Q: What does harmonic transition-state theory on optB88-vdW//rev-vdW-DF2 give for the reaction IrCl(CO)* → Ir(CO)* + Cl* on Si-terminated IrSi(011) (axes b < a < c) (remark: the same calculation in rev-vdW-DF2 missed its lab check on barriers)?
A: The log10 k$_f$(200 °C) in s⁻¹ is 8.4, the log10 k$_f$(300 °C) in s⁻¹ is 9.1, the log10 k$_f$(400 °C) in s⁻¹ is 9.6 and the log10 k$_b$ (s⁻¹ per site, unit coverages) at 300 °C is 6.2.

Task: estimate the harmonic transition-state theory on rev-vdW-DF2 result for the splitting of Ta((CH$_3$)$_3$CN)(NH$_2$) into Ta(NH$_2$) and (CH$_3$)$_3$CN (all species adsorbed) on nitrogen-terminated epsilon-TaN(10$\bar{1}$1) (remark: this method missed its lab check on barriers).
Answer: log10 k$_f$(200 °C) in s⁻¹ 1.2, log10 k$_f$(300 °C) in s⁻¹ 3.3, log10 k$_f$(400 °C) in s⁻¹ 4.8 and log10 k$_b$ (s⁻¹ per site, unit coverages) at 300 °C 5.4